Q: What does GFN1-xTB (tight binding) give for a two-dimensional (2D) nanosheet of WMoS$_2$Se$_2$ (+0.8% uniaxial strain along a shortest lattice vector)?
A: The frequency of the lowest Γ-point optical mode (negative values denote imaginary frequencies) is 97.30 cm^-1.

Task: estimate the PET-OMat-S (machine-learned potential) result for Ag$_5$CuSn$_2$ [Pmm2, orthorhombic].
Answer: frequency of the lowest Γ-point optical mode (negative values denote imaginary frequencies) 30.98 cm^-1

Q: What does SevenNet-0 (machine-learned potential) give for HfCo2GeSi4 [Pm]?
A: The frequency of the lowest Γ-point optical mode (negative values denote imaginary frequencies) is 72.81 cm^-1.

Q: What does MACE-MPA-0 (machine-learned potential) give for Th2Au [I4/mcm]?
A: The frequency of the lowest Γ-point optical mode (negative values denote imaginary frequencies) is 49.23 cm^-1.

Q: What does SevenNet-0 (machine-learned potential) give for wurtzite GaN [P6$_3$mc, hexagonal]?
A: The frequency of the lowest Γ-point optical mode (negative values denote imaginary frequencies) is 134.7 cm^-1.

Task: estimate the PET-OMat-S (machine-learned potential) result for hexagonal NaW$_3$O$_9$ [P6/mmm, hexagonal].
Answer: frequency of the lowest Γ-point optical mode (negative values denote imaginary frequencies) -376.8 cm^-1

Task: estimate the MACE-MPA-0 (machine-learned potential) result for ZrTiO$_2$S$_2$ [Cmmm, orthorhombic].
Answer: frequency of the lowest Γ-point optical mode (negative values denote imaginary frequencies) -265.5 cm^-1

Q: What does DFT-PBE give for hexagonal Na3Sb [P63/mmc] (+1.6% biaxial strain in the (0001) plane, other dimensions held)?
A: The frequency of the lowest Γ-point optical mode (negative values denote imaginary frequencies) is 48.37 cm^-1.

Task: estimate the MACE-MPA-0 (machine-learned potential) result for Ba$_2$GaTaO$_6$ [P4/mmm, tetragonal].
Answer: frequency of the lowest Γ-point optical mode (negative values denote imaginary frequencies) 27.90 cm^-1

Task: estimate the PET-MAD-S 1.6 (machine-learned potential) result for Cu$_2$O [Pn-3m, cubic] (+0.8% biaxial strain in the (110) plane).
Answer: frequency of the lowest Γ-point optical mode (negative values denote imaginary frequencies) 63.46 cm^-1

Q: What does SevenNet-l3i5 (machine-learned potential) give for CuAlO$_2$ [I-42d, tetragonal]?
A: The frequency of the lowest Γ-point optical mode (negative values denote imaginary frequencies) is -89.33 cm^-1.

Q: What does MACE-MPA-0 (machine-learned potential) give for anti-NiAs-type NbN (-0.8% biaxial strain in the (0001) plane)?
A: The frequency of the lowest Γ-point optical mode (negative values denote imaginary frequencies) is 190.9 cm^-1.

Q: What does MACE-MPA-0 (machine-learned potential) give for O3-LiCrO$_2$ (remark: not the ground state)?
A: The frequency of the lowest Γ-point optical mode (negative values denote imaginary frequencies) is 152.4 cm^-1.

Task: estimate the DFT-PBE result for MgLiSn [F-43m, cubic].
Answer: frequency of the lowest Γ-point optical mode (negative values denote imaginary frequencies) 146.3 cm^-1

Task: estimate the optB88-vdW result for Pb$_3$S$_2$Se [Immm, orthorhombic].
Answer: frequency of the lowest Γ-point optical mode (negative values denote imaginary frequencies) -25.53 cm^-1

Task: estimate the GFN1-xTB (tight binding) result for TaSi3CGe3 [Cm].
Answer: frequency of the lowest Γ-point optical mode (negative values denote imaginary frequencies) 52.99 cm^-1

Q: What does GFN1-xTB (tight binding) give for WMoSe$_4$ [P-6m2, hexagonal] (+2.4% biaxial strain in the (0001) plane, other dimensions held)?
A: The frequency of the lowest Γ-point optical mode (negative values denote imaginary frequencies) is 16.52 cm^-1.

Task: estimate the DFT-PBEsol result for B2 CoFe [Pm-3m] (-3.6% biaxial strain in the (001) plane).
Answer: frequency of the lowest Γ-point optical mode (negative values denote imaginary frequencies) 256.7 cm^-1

Task: estimate the MACE-MPA-0 (machine-learned potential) result for HfTa [P4/mmm, tetragonal] (on the lattice of NbTa).
Answer: frequency of the lowest Γ-point optical mode (negative values denote imaginary frequencies) 103.2 cm^-1

Q: What does DFT (LDA) give for Ba$_2$CaTeO$_6$ [I4/m, tetragonal]?
A: The frequency of the lowest Γ-point optical mode (negative values denote imaginary frequencies) is 23.30 cm^-1, the mean electronic dielectric constant ε$_∞$ is 4.014, the directionally averaged long-wavelength refractive index is 2.004 and the Δn (n$_e$ − n$_o$) is 0.007.

Task: estimate the DFT-PBEsol result for CuInSSe [Pmm2] (-2.25% uniaxial strain along [100], other dimensions held).
Answer: frequency of the lowest Γ-point optical mode (negative values denote imaginary frequencies) 49.65 cm^-1

Q: What does PET-OMat-S (machine-learned potential) give for Sn$_2$Si$_4$C$_5$Ge [Pm, monoclinic]?
A: The frequency of the lowest Γ-point optical mode (negative values denote imaginary frequencies) is 100.8 cm^-1.

Q: What does DFT-PBEsol give for NiSi2 [Fm-3m]?
A: The frequency of the lowest Γ-point optical mode (negative values denote imaginary frequencies) is 310.9 cm^-1.

Q: What does DFT-PBE give for FeSbAs [Pmn2$_1$, orthorhombic] (-1% biaxial strain in the (001) plane)?
A: The frequency of the lowest Γ-point optical mode (negative values denote imaginary frequencies) is 92.93 cm^-1.

Q: What does PET-OMat-S (machine-learned potential) give for SnSi$_3$ [P-4m2, tetragonal] (+2.25% uniaxial strain along [110], other dimensions held)?
A: The frequency of the lowest Γ-point optical mode (negative values denote imaginary frequencies) is 101.6 cm^-1.

Task: estimate the DFT-PBE result for Al2AsSb [P3m1] (+1.5% uniaxial strain along [1-100]).
Answer: frequency of the lowest Γ-point optical mode (negative values denote imaginary frequencies) 53.92 cm^-1

Q: What does rev-vdW-DF2 give for Ge$_2$Si [I-4m2, tetragonal] (-2% biaxial strain in the (110) plane)?
A: The frequency of the lowest Γ-point optical mode (negative values denote imaginary frequencies) is 76.39 cm^-1.

Task: estimate the rev-vdW-DF2 result for SrN$_2$ [I4/mmm, tetragonal] (on the lattice of CaN2).
Answer: frequency of the lowest Γ-point optical mode (negative values denote imaginary frequencies) 343.5 cm^-1

Q: What does DFT-PBEsol give for Zn2SSe [R3m]?
A: The frequency of the lowest Γ-point optical mode (negative values denote imaginary frequencies) is 60.87 cm^-1, the mean electronic dielectric constant ε$_∞$ is 6.718 and the directionally averaged long-wavelength refractive index is 2.592.

Task: estimate the DFT-PBE result for a two-dimensional (2D) nanosheet of InSe.
Answer: frequency of the lowest Γ-point optical mode (negative values denote imaginary frequencies) 32.46 cm^-1

Task: estimate the Stillinger-Weber (force field) result for Zn$_2$SeTe [P3m1, trigonal] (+1.5% shear strain between [11-20] and [1-100]).
Answer: frequency of the lowest Γ-point optical mode (negative values denote imaginary frequencies) 75.93 cm^-1

Q: What does DFT-PBEsol give for ThTi2O6 [C2/c]?
A: The frequency of the lowest Γ-point optical mode (negative values denote imaginary frequencies) is 81.51 cm^-1, the mean electronic dielectric constant ε$_∞$ is 5.775 and the directionally averaged long-wavelength refractive index is 2.403.